Computed values

The neutral point defect Vac(F) in GaNiTlF6 [No. 149] (periodic cell with 27 atoms) was studied in BEEF-vdW (remark: doubtful), where its calculated largest eigenvalue gap in the neighborhood of the Fermi level equals 0.799 eV.
The point defect Sr(Ba) (next to 2 Pt and 1 S) in Pt3Ba8S [No. 166] (with 3.12% strontium) was studied in hybrid DFT (HSE06), where its density of states within about 0.4 eV of the Fermi energy equals 0.604 states/eV per atom.
Within DFT (r2SCAN), AgMg7Si4 [No. 8] (dopants far apart) is found to have a density of states within about 0.4 eV of the Fermi energy of 0.245 states/eV per atom.
Within DFT-LDA, a neutral In-on-Sn antisite in In9Sn2Bi [P4/mmm] (24-atom cell, from the pure elements) (remark: doubtful: it includes the strain energy of another functional's geometry) is found to have a defect formation energy of -0.14 eV.
Within WC, the (0001) surface of Co [P6/mmm] (10.4 Å film) is found to have a density of states within about 0.2 eV of the Fermi energy of 0.865 states/eV per atom, a spin polarization near EF of -56.80 % and a maximum local spin moment of 1.976 μ_B.
Within DFT (PBEsol), the point defect S(O) (next to 2 Sc and 1 W) in BiWSc2O8 [No. 65] (1 out of 16) is found to have a substitution energy of 3.68 eV.
The (100) surface plane of SnSe3 [No. 11] (11.1-Å-thick slab) was studied in hybrid DFT (HSE06) (remark: doubtful: it includes the strain energy of another functional's geometry), where its specific surface energy equals 0.05 J/m^2.
Within SOGGA, the (001) surface plane of Bi2CaO4 [No. 12] (12.2-Å-thick slab) is found to have a calculated direct gap Eg,dir of 2.267 eV.
The neutral point defect B(i) in GaPtSc [No. 187] (36-atom supercell, elemental reference states) was studied in r2SCAN+rVV10 (remark: doubtful: the cells may differ in a second way, such as a distortion that only some of them made, so their differences needn't come from the stated change), where its defect formation energy equals -0.08 eV.
Within vdW-DF-cx, the (010) surface of ScCoP [Pnma] (9.3 Å film) is found to have a work function Φ of 4.05 eV.
MgTl2SiSe4 [I-42m] was studied in DFT (r2SCAN), where its orientationally averaged effective hole mass (harmonic average) equals 0.624 m₀, its Voigt–Reuss–Hill shear modulus equals 12.03 GPa, its aggregate Young's modulus Y (VRH) equals 31.80 GPa, its elastic tensor component C11 equals 45.77 GPa, its elastic tensor component C12 equals 18.72 GPa and its elastic tensor component C13 equals 16.17 GPa.
PbSiGe6 [No. 82] was studied in DFT (PBEsol), where its ΔHf equals 0.11 eV atom⁻¹.
Within DFT (r2SCAN), the (11-20) surface plane of Zn2AgAu2Sr [No. 164] (8.9-Å-thick slab) is found to have a work function Φ of 3.75 eV.
The (100) surface of U2SbN2 [I4/mmm] (7.6 Å film) was studied in DFT (PBEsol), where its work function Φ equals 3.61 eV.
Within rVV10, Sn4TeS7 [No. 42] is found to have a bulk elastic modulus of 30 GPa.
The (100) surface plane of Ag5Au4 [No. 139] (8.6-Å-thick slab) was studied in DFT (PBEsol), where its density of states within about 0.2 eV of the Fermi energy equals 0.311 states/eV per atom.
The point defect Hg(Ga) in orthorhombic lanthanum gallate [No. 62] (1 out of 8) was studied in DFT (PBEsol), where its substitution energy equals 6.29 eV.
Within hybrid DFT (HSE06), the point defect Te(As) in InAsS [No. 11] (1 out of 8) is found to have a calculated ε(lowest unoccupied) − ε(highest occupied) of 0.000 eV.
V3Zr2Hf3N8 [No. 160] was studied in PBEsol+DMFT, where its largest persistent d-electron local moment in the paramagnet equals 1.916 μ_B and its largest instantaneous d-shell magnetic moment equals 2.417 μ_B.
The (110) surface plane of In2NAs [No. 26] (16.9-Å-thick slab) was studied in r2SCAN+SOC (remark: doubtful: it includes the strain energy of another functional's geometry), where its specific surface energy equals 0.54 J/m^2.
The (010) surface plane of BiSO3F [No. 11] (7.1-Å-thick slab) was studied in DFT-LDA, where its electron affinity χ equals 3.45 eV.
The (001) surface plane of ZnMgSi2O6 [No. 15] (5.0-Å-thick slab) was studied in hybrid DFT (HSE06), where its ionization potential (IP) equals 7.04 eV.
Within SOGGA, Al5Ga2Ca2 [No. 123] is found to have a density of states within about 0.4 eV of the Fermi energy of 0.329 states/eV per atom.
The point defect Co(Ni) in NiPdF6 [No. 148] (1 out of 4) was studied in DFT (r2SCAN), where its substitution energy equals -0.29 eV.